Simulation summary

- TiCoNi₂Al₂ intermetallic (Amm2, orthorhombic), uniaxial [010] strain of +0.8%: EAM (force field) (remark: doubtful: it relaxed to a cell whose proportions differ from the given one's by over 8%) energy relative to the unstrained structure 0.182 meV/atom, σ_uniaxial (tensile > 0) 0.527 GPa
- ordered Sn₀.₅Si₀.₅O₂ (Cc, monoclinic), uniaxial [100] strain of -1.5%: PBE energy relative to the unstrained structure 0.406 meV/atom, σ_uniaxial (tensile > 0) -0.392 GPa
- copper manganese antimonide (CuMnSb) (I4̄m2, tetragonal), uniaxial [001] strain of +1%: PET-OMat-S (machine-learned potential) energy relative to the unstrained structure 0.278 meV/atom, σ_uniaxial (tensile > 0) 0.459 GPa
- ordered GaP₀.₆As₀.₄ (R3m, rhombohedral), uniaxial [0001] strain of -1%: PBEsol energy relative to the unstrained structure 1.067 meV/atom, σ_uniaxial (tensile > 0) -1.496 GPa